Calculated properties

Pt2Si (diplatinum silicide) in I4/mmm, Pt-rich by 0.2 at.% / PBEsol + transition-state theory with r2SCAN vibrations (remark: the same calculation in r2SCAN missed its lab check on diffusion in compounds; a lower path may exist) / local Arrhenius slope −k_B ∂ln D/∂(1/T) at 300 °C for net-transport, non-tracer D of Si within the basal plane 2.88 eV / log10[D_Si (cm² s⁻¹)] for net mass transport, not tracer diffusion, at 100 °C, ⊥ c -41.8 / log10[D_Si (cm² s⁻¹)] for net mass transport, not tracer diffusion, at 300 °C, ⊥ c -28.3 / log10[D_Si (cm² s⁻¹)] for net mass transport, not tracer diffusion, at 400 °C, ⊥ c -24.5
Ti-doped Rh(111) (one substitutional dopant, site 2.2 Å below the surface) / BEEF-vdW on rescaled rev-vdW-DF2 geometries (remark: the same calculation in rev-vdW-DF2 missed its lab check on pure metals) / E_f(Ti_Rh) with respect to solid Ti and Rh -2.89 eV / segregation energy relative to the equivalent site 4.3 Å below the surface (negative if this site is favored) -0.54 eV
gas-phase dissociative ionization e⁻ + InMe2(NiPr2) → InMe2 + NiPr2⁺ (rearranged) + 2 e⁻ / r2SCAN-D4//ωB97X-D3(BJ) (remark: not checked against measurements) / E_th (thermochemical, 0 K) 7.64 eV
Nb2N (diniobium nitride) in P-31m, substitutional Si on the N site (SiN), lowest-energy inequivalent site / PBEsol on r2SCAN geometries (remark: not checked against measurements) / Si impurity formation energy, referenced to bulk Si and N2 4.82 eV